Computed values

## Ni2CaO4 (I4_1/amd, #141)
r²SCAN+U results
nearest neighbours (Ni–O): 1.90 Å
nearest neighbours (Ca–O): 2.17 Å

## AlAgAu2 (I4/mmm, #139)
r²SCAN results
nearest neighbours (Au–Ag): 2.80 Å
nearest neighbours (Au–Al): 2.80 Å

## CrZnAsO6 (P4_2nm, #102)
r²SCAN+U results
nearest neighbours (As–O): 1.79 Å
nearest neighbours (Cr–O): 1.83 Å
nearest neighbours (Zn–O): 1.98 Å

## CoBa2N2 (I4/mmm, #139)
r²SCAN results
nearest neighbours (Co–N): 1.77 Å
nearest neighbours (Ba–N): 2.79 Å

## GaPt2Ca2Ge3 (Cm, #8)
r²SCAN results
nearest neighbours (Pt–Ge): 2.60 Å
nearest neighbours (Pt–Ga): 2.62 Å
nearest neighbours (Ca–Pt): 2.94 Å

## LaTh3Se4 (Cmmm)
r²SCAN+rVV10 results
nearest neighbours (Th–Se): 2.96 Å
nearest neighbours (La–Se): 2.99 Å

## Ga4Pt5Sr2 (Fmmm, #69)
r²SCAN results
nearest neighbours (Pt–Ga): 2.50 Å
nearest neighbours (Sr–Ga): 3.27 Å

## La2Cu2Zn3 (C2/m)
r²SCAN results
nearest neighbours (Cu–Zn): 2.55 Å
nearest neighbours (La–Cu): 2.98 Å

## SnAgLaCa (F-43m, #216)
r²SCAN results
nearest neighbours (Ca–Ag): 3.32 Å
nearest neighbours (La–Ag): 3.32 Å
nearest neighbours (La–Sn): 3.32 Å

## Ni2LaGe (Pmma, #51)
r²SCAN results
nearest neighbours (Ni–Ge): 2.37 Å
nearest neighbours (La–Ni): 2.83 Å

## BeCs2I5 (Cm, #8)
r²SCAN+rVV10 results
nearest neighbours (Be–I): 2.39 Å
nearest neighbours (I–I): 3.33 Å
nearest neighbours (Cs–I): 3.79 Å

## C17H13AgClN3S (P-1, #2)
r²SCAN+rVV10 results
nearest neighbours (C–H): 1.08 Å
nearest neighbours (C–N): 1.29 Å
nearest neighbours (C–C): 1.35 Å
nearest neighbours (C–S): 1.74 Å
nearest neighbours (Ag–C): 2.07 Å
nearest neighbours (Ag–Cl): 2.39 Å

## SmKCs2Cl6 (Fm-3m, #225)
r²SCAN+rVV10 results
nearest neighbours (Sm–Cl): 2.67 Å
nearest neighbours (K–Cl): 2.92 Å
nearest neighbours (Cs–Cl): 3.96 Å

## Sc3Am(BO3)4 (C2)
r²SCAN results
nearest neighbours (B–O): 1.37 Å
nearest neighbours (Sc–O): 2.06 Å
nearest neighbours (Am–O): 2.38 Å

## PuCu2Sr2S5 (C2/m, #12)
r²SCAN results
nearest neighbours (Cu–S): 2.30 Å
nearest neighbours (Pu–S): 2.68 Å
nearest neighbours (Sr–S): 2.96 Å

## MoVB4 (Immm, #71)
r²SCAN results
nearest neighbours (B–B): 1.74 Å
nearest neighbours (Mo–B): 2.33 Å
nearest neighbours (V–B): 2.33 Å

## anhydrite-type NaClO4
r²SCAN results
nearest neighbours (Cl–O): 1.45 Å
nearest neighbours (Na–O): 2.37 Å

## double perovskite MnNiEu2O6
r²SCAN+U results
nearest neighbours (Mn–O): 1.90 Å
nearest neighbours (Ni–O): 2.02 Å
nearest neighbours (Eu–O): 2.31 Å

## Ni2VNb (P4/mmm, #123)
r²SCAN results
nearest neighbours (Nb–V): 2.60 Å
nearest neighbours (Ni–Ni): 2.60 Å

## Cr8Nb3Ti (P3m1, #156)
r²SCAN results
nearest neighbours (Cr–Cr): 2.38 Å
nearest neighbours (Nb–Cr): 2.82 Å
nearest neighbours (Ti–Cr): 2.84 Å

## NaAgRuF6 (P-31c)
r²SCAN results
nearest neighbours (Ru–F): 1.93 Å
nearest neighbours (Na–F): 2.29 Å
nearest neighbours (Ag–F): 2.43 Å

## Cu2PdTi2 (P4/nmm, #129)
r²SCAN results
nearest neighbours (Cu–Cu): 2.55 Å
nearest neighbours (Ti–Cu): 2.61 Å
nearest neighbours (Ti–Pd): 2.62 Å

## RbCu2MoBr8 (P-1)
r²SCAN+U+rVV10 results
nearest neighbours (Cu–Br): 2.43 Å
nearest neighbours (Mo–Br): 2.60 Å
nearest neighbours (Rb–Br): 3.54 Å

## Ac2SrH4S2 (I4/mmm, #139)
r²SCAN results
nearest neighbours (Sr–H): 2.52 Å
nearest neighbours (Ac–H): 2.64 Å
nearest neighbours (Ac–S): 3.05 Å

## Ag4OF2 (I4/mmm, #139)
r²SCAN results
nearest neighbours (Ag–F): 2.08 Å
nearest neighbours (Ag–O): 2.15 Å

## Mg5PdIn2 (I4/mmm)
r²SCAN results
nearest neighbours (Mg–Mg): 2.94 Å
nearest neighbours (Mg–Pd): 2.94 Å
nearest neighbours (In–In): 3.07 Å

## Pa2InSe6 (C2/m, #12)
r²SCAN+rVV10 results
nearest neighbours (In–Se): 2.62 Å
nearest neighbours (Pa–Se): 2.84 Å

## Au2Ag3Pd2 (C2/m, #12)
r²SCAN results
nearest neighbours (Pd–Au): 2.81 Å
nearest neighbours (Ag–Ag): 2.85 Å
nearest neighbours (Ag–Au): 2.85 Å

## MoSr3N4 (Pmn2_1, #31)
r²SCAN results
nearest neighbours (Mo–N): 1.83 Å
nearest neighbours (Sr–N): 2.39 Å

## Ni4Cu3YO12 (Im-3, #204)
r²SCAN+U results
nearest neighbours (Cu–O): 1.85 Å
nearest neighbours (Ni–O): 1.93 Å
nearest neighbours (Y–O): 2.52 Å

## AmP2O7 (Pca2_1, #29)
r²SCAN results
nearest neighbours (P–O): 1.51 Å
nearest neighbours (Am–O): 2.19 Å

## SnYCa2O (P4/mmm, #123)
r²SCAN results
nearest neighbours (Ca–O): 2.39 Å
nearest neighbours (Y–O): 2.39 Å
nearest neighbours (Y–Sn): 3.38 Å